Task: estimate the AM05 result for Hf3Si3N8 (R3, no. 146) ((0001) biaxial strain, ε = +1.5%).
Answer: mean electron effective mass 0.92 m_e

Q: What does PBEsol give for Co7Ir (I4/mmm, no. 139) (remark: doubtful: it relaxed to a cell whose proportions differ from the given one's by over 8%)?
A: The net magnetic moment is 1.62 μB/atom.

Task: estimate the PBEsol result for Rb2NbVS4 (P-6m2).
Answer: elastic constant C33 179.1 GPa, elastic constant C44 45.43 GPa, Poisson's ratio (Hill average) 0.231, longitudinal speed of sound in a polycrystal 5.484 km/s, transverse speed of sound in a polycrystal 3.244 km/s and elastic Debye temperature 395.9 K

Task: estimate the MACE-MPA-0 (machine-learned potential) result for In3Al2Sb3As2 (Cm, no. 8) ((001) biaxial strain, ε = -1%).
Answer: volume 30.2 Å³/atom

Q: What does r²SCAN give for GaNbO4 (C2/m, no. 12) ((001) in-plane biaxial strain of +4.5%, no out-of-plane cell relaxation)?
A: The mean distance to the nearest neighbour is 1.920 Å, the shortest distance from Nb to its first shell of neighbours is 1.813 Å and the longest distance from Nb to its first shell of neighbours is 2.328 Å.

Task: estimate the PBEsol result for YbRuSe3 (Pnma).
Answer: bulk modulus 83 GPa

Q: What does PBEsol give for Zn2Al (C2/c, no. 15) (lattice fixed to that of Ag2Al)?
A: The density of states within about 0.2 eV of the Fermi level is 0.356 states/eV per atom.

Task: estimate the r²SCAN result for NaFeAs2O6 (R3, no. 146) (remark: not the ground state).
Answer: hole mass (harmonic mean over directions) 4.240 m_e and largest spin moment on one atom 4.079 μB

In experiments on unstrained HgS (cinnabar (alpha), P3121), the band gap is 2.1 eV (direct).
Q: What does GLLB-SC give for cinnabar (HgS) (applied [1-100]–[11-20] shear of +4.5%)?
A: The calculated band gap is 2.79 eV.

Task: estimate the PET-OMAD-S (machine-learned potential) result for Cd3HgS4 (Amm2).
Answer: volume 26.2 Å³/atom

Q: What does r²SCAN give for Cd5Hg3Se6Te2 (R3m, no. 160) (+0.75% uniaxial deformation along [1-100])?
A: The lattice constant a is 4.449 Å, the lattice constant c is 86.45 Å, the density is 6.402 g/cm³, the mean distance to the nearest neighbour is 2.690 Å, the longest distance from Te to its first shell of neighbours is 2.839 Å and the mean transverse strain is -0.278 %.

Q: What does HSE06 give for CaCu2Al (R-3m, no. 166)?
A: The calculated band gap is 0.00 eV.